Computed values

- galena (PbS) (space group Fm-3m, #225), In_Pb, with 6.25% indium: DFT (LDA) (remark: doubtful) net spin moment of the cell 0.000 μB, largest spin moment on one atom 0.000 μB
- tetragonal spinel LiZnNbO4, Ti_Nb, substituted fraction x = 1/4: DFT-PBEsol lattice constant a 6.038 Å, lattice constant c 8.314 Å, mean distance from the doped site to its 6 nearest neighbours 1.977 Å, change in volume per atom -1.252 %
- (001)-oriented Fe surface (space group Fm-3m, #225), 13.6 Å thin film: DFT-PBE (remark: doubtful) density of states within about 0.2 eV of the Fermi level 1.125 states/eV per atom, spin polarisation near the Fermi level -13.62 %, largest spin moment on one atom 2.585 μB
- (100)-oriented RuNiGeSi surface (space group P21, #4), 14.0 Å thin film: DFT (r2SCAN) surface energy 1.64 J/m2
- K4Ag2SbBi (space group Amm2, #38): DFT-PBE volume 36.0 Å³/atom
- LaY2LuO6 (space group P3m1), (11-20) surface, 7.4 Å film: RPBE calculated band gap 3.15 eV
- TiN: DFT-PBE density of states within about 0.4 eV of the Fermi level 0.402 states/eV per atom
- Y3Ni2PdAl3 (space group P-6, #174): revPBE (remark: doubtful: it includes the strain energy of another functional's geometry) formation energy -0.69 eV/atom
- InGaScAlO6 (space group Cm, #8): revPBE mean electron effective mass 0.33 m_e
- CaMgHf2P4 (space group P4/mmm, #123), neutral Ca_Mg, 64-atom supercell, referenced to the pure elements: PET-OMAD-S (machine-learned potential) formation energy -1.15 eV
- VSiC2 (space group P3m1), (11-20) surface, 4.7 Å film: DFT-PBEsol density of states within about 0.2 eV of the Fermi level 0.389 states/eV per atom
- defect chalcopyrite CdIn2Se4 (space group I-4, #82): PBEsol+D3(BJ) mean electron effective mass 0.11 m_e; vs measured: CdIn2Se4 (α, P-42m): electron mass = 0.15 m_e (300 K, thermoelectric power)
- As2Te3, S_As (6-fold site) in a sheet, substituted fraction x = 1/12: DFT-PBEsol calculated widest gap near the Fermi level 0.312 eV, calculated gap between filled and empty levels 0.000 eV
- MnIrB2P2 (space group P1, #1), S_B (6-fold site), substituted fraction x = 1/12: DFT (r2SCAN) (remark: doubtful: it includes the strain energy of another functional's geometry) substitution energy -1.58 eV
- WMoS2Se2 (space group P-3m1, #164), Ta_W, substituted fraction x = 1/6: PBE+D3(BJ) lattice constant a 3.229 Å, lattice constant c 24.61 Å, mean distance from the doped site to its 6 nearest neighbours 2.499 Å, change in volume per atom 0.030 %
- CuGaAl, (110)-oriented slab, t ≈ 8 Å, outermost Al atoms replaced with In: DFT-PBEsol work function 4.49 eV